DFT results

- NiB36N36 (space group #156), neutral boron-site vacancy (V_{B}): r²SCAN+rVV10 change in total cell magnetization due to one vacancy 1 μB
- NbBiCs5O3 (space group #36): r²SCAN+rVV10 crystallographic density Dx 4.22 g/cm³, E_hull (compound itself excluded from the hull) 81 meV atom⁻¹, E_coh 3.75 eV per atom, DOS at EF 0.14 per eV per atom